Calculated properties

Calculations on a free-standing (110) film of 8 cation layers cut from polar orthorhombic (Pca21) ZrO2 (polar axis c, with 3 × (O replaced by 2 F) on each face per 37 Å² cell) with r2SCAN+rVV10 (remark: not checked against measurements; it may have no barrier to the lower form; only metastable; the k-mesh can miss a band edge) yield an EEA from the bulk CB edge on the high-vacuum-level side of the film of 5.25 eV and an electron affinity (EA) based on the bulk conduction band edge, on the side where the vacuum level is lower of 5.13 eV.

Calculations on a Zn atom (bonded to 4 O; 2.30 Å from the defect) at interstitial H (charge -1; as H on metal; nearest metals In at 1.8 Å, Zn at 2.3 Å, In at 2.8 Å, Zn at 3.0 Å and Zn at 3.1 Å) in a-InGaZnO (In:Ga:Zn = 4:2:3) with DFT-r2SCAN (remark: not checked against measurements; a learned potential made the glass; usually not the lowest form at this charge; without the cell's charged background, about 0.2 eV higher per unit of positive charge; with the core hole its sign may differ) yield an initial-state chemical shift of the Zn 1s binding energy from its mean in the defect-free film of -0.46 eV and an initial-state zinc 1s core-electron binding energy minus that of the same atom without the defect of 0.06 eV.

With r2SCAN ΔSCF on r2SCAN+rVV10 geometries, we obtain for a surface N atom (bonded to 3 H and Si; donating 2 H bonds to Cl, donating an H bond to N; 0.9 Å below the adsorbate-free surface's top heavy atom) beside intact adsorbed TaCl5 on amorphous Si3N4 with 4.3 NH2 and 4.3 NH per nm² (coverage 0.86 per nm²) (remark: its lab check passed, but had no case like this; one small patch, and a learned potential made the glass; the surface is metastable, as it has a lower form; a bond of the surface opens) a N 1s core-electron binding energy (CEBE) from the adsorbate-free substrate's vacuum level on a scale anchored to one measured line of 403.77 eV, an EB(N 1s) − EB(substrate N 1s) of 2.75 eV, an initial-state contribution to the substrate-referenced nitrogen 1s binding-energy shift of 2.01 eV and a N 1s XPS shift due to final-state effects, measured from the substrate's own peak of 0.74 eV.

With RPBE on r2SCAN+rVV10 geometries, we obtain for a metal-ferroelectric-metal stack of (001)-oriented Pca2_1 Hf0.5Zr0.5O2 and Cu(001) electrodes at zero bias (8 cation layers thick, ordered alloy, fcc Cu strained to match the film, abrupt interfaces, single domain, polarization relative to cubic fluorite) (remark: not checked against measurements) an internal electric field along the film normal (positive along the polarization) of 0.3 MV/cm.

With r2SCAN+rVV10, we obtain for tetragonal (P42/nmc) Hf0.5Zr0.5O2 with Ga on 6.25% of the cation sites and Ta on 6.25% of the cation sites (stress-free, one quasi-random Hf14Zr14Ga2Ta2O64 cell) an average effective coordination number of Ta of 6.1, an average length of bonds to Ta of 2.024 Å, an average effective coordination number of O of 3.0 and an average length of bonds to O of 2.102 Å.

With RPBE//rev-vdW-DF2, we obtain for the reaction COOH* → CO2* + H* on N-terminated ε-TaN(10-11) (remark: not checked against measurements) a surface reaction energy ΔE, each adsorbate in its own cell of -0.97 eV.

Calculations on the gas-phase silylation Ru(EtCp)2 + SiH4 → Ru(EtCp)(SiH3) + EtCpH (EtCpH: 1-ethylcyclopentadiene) with transition-state theory with Eckart tunneling on ωB97M-V//ωB97X-D3(BJ) (remark: not checked against measurements; in ωB97M-V at 300 °C it's limited by the products' separation, so only an upper bound) yield a log₁₀ reaction probability per collision (100 °C, high-pressure limit) of -38.7, a log₁₀ reaction probability per collision (200 °C, high-pressure limit) of -29.8, a log₁₀ reaction probability per collision (300 °C, high-pressure limit) of -24.0 and a log₁₀ reaction probability per collision (400 °C, high-pressure limit) of -19.9.

With DD-PBE0, we obtain for Cl on O's site in amorphous InGaZnO4 of low density (5.24 g/cm³) (at an O site originally bonded to Zn at 2.02 Å, Zn at 2.04 Å, In at 2.22 Å, In at 2.23 Å) (remark: a learned potential made the glass; not checked against measurements; one site in one model) a charge-state transition level (-/+) under the CBM of -0.15 eV.

Calculations on an isolated neutral Nb–Sb atom pair (lowest-lying state found, measured from the free-atom dissociation limit) with scalar-relativistic r2SCAN (remark: not checked against measurements) yield a pair potential V(r) at r = 1.4 Å of 50.16 eV, a pair potential V(r) at r = 1.5 Å of 32.96 eV, a pair potential V(r) at r = 1.6 Å of 21.22 eV, a pair potential V(r) at r = 1.8 Å of 7.922 eV, a pair potential V(r) at r = 2 Å of 1.400 eV and a pair potential V(r) at r = 2.2 Å of -1.464 eV.

Calculations on pyridine adsorbed on α-cristobalite SiO2(101) with 4.9 Si-CH3 per nm² (associative (non-dissociative) adsorption at 0.61 nm⁻²) with r2SCAN+rVV10 yield a deformation energy of the substrate of 0.01 eV, an adsorbate contribution to the deformation energy of 0.00 eV, an interaction energy of the strained adsorbate and surface in the distortion/interaction analysis of -0.35 eV and a ΔEc,nl on adsorption (nonlocal dispersion term) of -0.22 eV.

Calculations on the transition state for diffusion of C into the Al-terminated θ-CuAl2(001) surface (1.4 × 10¹⁴ C atoms/cm², between the preferred subsurface site in the top 2.15 Å and the preferred site 2.15–4.3 Å deep) with rev-vdW-DF2 yield a height of the carbon atom over the uppermost atoms of the pristine surface of -2.66 Å, a C–Al NN distance of 1.99 Å, a C–Cu NN distance of 2.21 Å and a C Bader charge of -2.55 e.

Calculations on an O atom (of a hydroxyl; neighbours Ga at 2.02 Å (which has 5 O), Ga at 2.06 Å (5 O), Zn at 2.06 Å (5 O); H at 0.985 Å; 0.98 Å from the defect) at interstitial H (charge +1; as a hydroxyl; nearest metals Ga at 2.6 Å, Zn at 2.6 Å, Ga at 2.6 Å, Ga at 2.9 Å and Ga at 3.3 Å) in amorphous In-Ga-Zn oxide (In:Ga:Zn = 2:3:1) with HSE06 on r2SCAN geometries (remark: such values missed their lab check; a learned potential made the glass) yield a ¹⁷O quadrupolar coupling constant C_Q of -5.55 MHz and an electric-field-gradient (EFG) asymmetry η of 0.29.

Calculations on the gas-phase dissociation SnMeF2⁺ → SnMeF + F⁺ with ωB97M-V//ωB97X-D3(BJ) (remark: not checked against measurements) yield a ΔE_diss(0 K) of 12.64 eV.

Calculations on a Ti atom (bonded to 3 O and 5 C) of gaseous (cyclopentadienyl)trimethoxotitanium (TiCp(OMe)3) (gas phase, single molecule) with PBEsol ΔSCF on r2SCAN+rVV10 geometries (remark: its calibration, in a metal, may not carry over; less sure for a transition metal in a compound) yield a Ti 2p3/2 CEBE (vs. vacuum, calibrated to one measured line) of 461.88 eV.

Calculations on the gas-phase reaction ZnH(SiH3) → Zn + SiH4 with transition-state theory on ωB97M(2)//PBE0-D3(BJ) (remark: not checked against measurements) yield a common logarithm of the unimolecular rate coefficient in the high-pressure limit (s⁻¹), 200 °C of -17.2, a common logarithm of the unimolecular rate coefficient in the high-pressure limit (s⁻¹), 300 °C of -11.8 and a common logarithm of the unimolecular rate coefficient in the high-pressure limit (s⁻¹), 400 °C of -8.0.

Calculations on one H2 molecule in FSG (SiOF) with 7 at.% F (modeled as Si36F8O68) (at the bottleneck of one cell, in a ring of 8 Si and 8 O atoms, centered 1.83 Å from the nearest atom of the unperturbed glass, shortest contact H–F 2.09 Å) with rev-vdW-DF2 on r2SCAN+rVV10 geometries (remark: not checked against measurements; the glass is a bond-switching model) yield a permeation barrier (highest point on the lowest-barrier path through the glass, relative to the free gas) of 0.40 eV and an ETS − E_min for diffusion (TS: highest point of the easiest path through the glass, min: lowest-energy site) of 0.53 eV.